According to DFT-PBEsol, Nb on Sn's site in rutile SnO2 (P42/mnm) (charge +1) has a Nb–O interatomic distance (4 closest O neighbours) of 1.99 Å, a stretching force constant between niobium and each of its 4 nearest oxygen atoms of 6.3 eV/Å², a distance from Nb to each of its 5th through 6th closest O neighbors of 2.01 Å and a k_stretch(Nb–O) for the 5th–6th nearest O of 4.7 eV/Å².